First-principles data

wurtzite gallium nitride (P6₃mc), vacancy–manganese defect pair (v_Ga–Mn_Ga), charge -3, spin 2, about Cs symmetry, nucleus: Ga with 4 N at 1.93 to 1.96 Å, 3.27 Å from the atom with the most spin, mean of 2 alike | PBEsol on HSE06 geometries (remark: may be spin-contaminated) | ⁶⁹Ga nuclear quadrupole coupling eQV_zz/h -6.98 MHz | spin-up minus spin-down electron count in the atom's Voronoi cell 0.009 electrons
β-Ga2O3 (C2/m), C on O's site next to Fe on Ga's site, charge +3, spin 2, on the Ga site with 6 O at a mean 2.00 Å and the O site with 3 Ga at a mean 1.87 Å, about Cs symmetry, nucleus: Ga with 5 O at 1.88 to 2.03 Å, 3.52 Å from the atom with the most spin, mean of 2 alike | PBEsol on HSE06 geometries | ⁶⁹Ga nuclear quadrupole coupling eQV_zz/h 20.7 MHz | spin-up minus spin-down electron count in the atom's Voronoi cell 0.006 electrons